First-principles data

## c-Zr3N4 (I-43d), Mg substituting for Zr, 1 in 12
DFT (LDA) results
remark: doubtful: it includes the strain energy of another functional's geometry
substitution energy: 4.4 eV

## Ti3Mo3PtAl (R3), Cd substituting for Al, 1 in 4
DFT-r2SCAN results
substitution energy: 1.6 eV

## Co8RuS8 (I4/mmm, #139), Te_S center (4-fold site), 1 in 16
DFT-PBEsol results
substitution energy: 1.6 eV

## Cd4NaAs3 (R-3m, #166), Ga_Cd center (4-fold site), 1 in 16
DFT-r2SCAN results
substitution energy: 0.4 eV

## BiLaTe (P4/nmm, #129), Se_Te center, 1 in 8
MS2 results
remark: doubtful: it includes the strain energy of another functional's geometry
substitution energy: -0.5 eV

## AlGa2InP4 (P3m1, #156), Pb_In center, 1 in 4
PET-OMat-S (machine-learned potential) results
substitution energy: 1.4 eV

## Zn5HgS5Se (P3m1, #156), Cl_S center (site 5 of 5), 1 in 20
r²SCAN+D3(BJ) results
remark: doubtful
substitution energy: 1.5 eV

## Zn2SnSe4 (I-4), Pb substituting for Sn, 1 in 5
PET-OMat-S (machine-learned potential) results
substitution energy: 0.8 eV

## CrNa3H6 (R-3, #148), Cd_Cr center, 1 in 7
optB88-vdW results
remark: doubtful: it includes the strain energy of another functional's geometry
substitution energy: 3.0 eV

## Ti2HfGeO8 (Cm, #8), Zr_Ti center (5-fold site), 1 in 6
r²SCAN+rVV10 results
substitution energy: -0.9 eV

## Nb3Si2 (P4/mbm), Cd substituting for Nb (4-fold site), 1 in 18
r²SCAN-L results
substitution energy: 1.5 eV

## 1T-NbS2 (P-3m1), Ru substituting for Nb, 1 in 9
rVV10 results
substitution energy: 1.7 eV

## Ni2MgO4 (Cmcm, #63), Co_Ni center, 1 in 12
r²SCAN+rVV10 results
remark: doubtful: it includes the strain energy of another functional's geometry
substitution energy: -0.6 eV

## M-TaYO4 (C2/c, #15), Ge_Ta center, 1 in 4
DFT-HSE06 results
remark: doubtful: it includes the strain energy of another functional's geometry
substitution energy: 7.3 eV

## Ag3NaK2C6N6 (P-31m, #162), Si_C center, 1 in 12
optB86b-vdW results
remark: doubtful: it includes the strain energy of another functional's geometry
substitution energy: 1.4 eV

## MgBa3O (Pm-3m, #221), Sn_Mg center, 1 in 8
PET-OMAD-S (machine-learned potential) results
substitution energy: -1.9 eV

## YRb2CsI6 (R3, #146), Te_I center (site 1 of 2), 1 in 18
AM05 results
remark: doubtful: it includes the strain energy of another functional's geometry
substitution energy: 2.3 eV

## CuYO3 (Pnma, #62), Ba_Y center, 1 in 8
DFT-PBEsol results
substitution energy: 4.7 eV

## A15 Mo3Sn (Pm-3n), Ir substituting for Sn, 1 in 8
optB88-vdW results
remark: doubtful: it includes the strain energy of another functional's geometry
substitution energy: -1.1 eV

## Ga5RuY (P4/mmm, #123), Co_Ru center, 1 in 4
optB88-vdW results
remark: doubtful: it includes the strain energy of another functional's geometry
substitution energy: 0.1 eV

## ScSrPO (Pmc2_1, #26), S_O center, 1 in 8
optB88-vdW results
remark: doubtful: it includes the strain energy of another functional's geometry
substitution energy: 3.1 eV

## PdTiGe (P31m, #157), Ru_Ti center, 1 in 9
DFT-PBEsol results
substitution energy: 1.9 eV

## PtCu3 (Pm-3m), V substituting for Pt, 1 in 8
PET-OMat-S (machine-learned potential) results
substitution energy: 1.5 eV

## Sc10Ge3Te3 (P31m, #157), As_Ge center, 1 in 9
PET-OMAD-S (machine-learned potential) results
substitution energy: -0.6 eV